Calculated properties

the study of a defect in DD-RSH-CAM (on r2SCAN's structures) gives the point defect Zn_i in monoclinic ZnMg5O6 (C2/m) a defect's donor level by DD-RSH-CAM, below the conduction-band bottom of 1.47 eV and a defect's deepest level by DD-RSH-CAM, from the nearer band edge of 2.22 eV.